First-principles data

interstitial O in amorphous InGaZnO$_4$ (cooling rate of 3 × 10¹² K/s), site of a peroxide dumbbell at defect charge 0, one O lying 2.02 Å from Ga and 2.22 Å from In, its partner 2.16 and 2.24 Å from two In atoms, Fermi level at E$_C$, half of one O$_2$ molecule as reference by r2SCAN (remark: a learned potential made the glass; not checked against measurements, and a related check on crystals missed; one site in one model) → formation energy (charge 0) 1.12 eV, formation energy (charge -2) -0.64 eV